rev-vdW-DF2 gives CH2C(CH2)NC(CH3)NC(CH2)CH2 on Ni-terminated δ-Ni2Si(100), indexed with b < a < c a d_min(C–Ni), adsorbate C to surface Ni of 2.02 angstrom, a d_min(N–Ni), adsorbate N to surface Ni of 1.93 angstrom, a d_min(N–Si), adsorbate N to surface Si of 1.85 angstrom, a longest intra-adsorbate C-C bond length of 1.50 angstrom and a longest intra-adsorbate C-N bond length of 1.45 angstrom. TASK on r2SCAN+rVV10 geometries gives a shorted capacitor of polar (Pca21) Hf0.5Zr0.5O2 (001) between IrAl(110) electrodes (8 cation planes thick, ordered alloy, CsCl-type IrAl strained to fit the film, abrupt single-domain model, polarization counted from cubic fluorite) (remark: the same calculation in HSE06 missed its lab check) an electron SBH at the interface on the tail side of the polarization vector of 2.63 eV, an electron Schottky barrier height with polarization pointing toward the interface of 2.63 eV, a hole barrier height for polarization directed away from the interface of 2.73 eV and a hole Schottky barrier height with polarization pointing toward the interface of 2.73 eV. r2SCAN+rVV10 predicts that the reaction [C4H11O2Si]* + Ru(tmm)(CO)3 → [C4H11O2Si]Ru(tmm)(CO)2* + CO (Ru(tmm)(CO)3 = tricarbonyl(trimethylenemethane)ruthenium) at a full inhibitor layer of butyltrihydroxysilane (bound by Si(nBu)(OH)3 + H* → SiC4H11O2* + H2O; 2.8 per nm²) on amorphous SiO2 surface bearing 4.1 OH groups per nm² (surface cell area 1.45 nm²) (remark: not checked against measurements; one patch of a glass that a learned potential made; the slab has a lower form) has a reaction energy to the adsorbed products, relative to the separated reactants of 0.67 eV. r2SCAN + SOC predicts that cubic In2RuLi (space group Fm-3m, no. 225) (remark: not checked against measurements) has a resistivity–mean free path product, constant-λ approximation of 10.0 ×10⁻¹⁶ Ω m².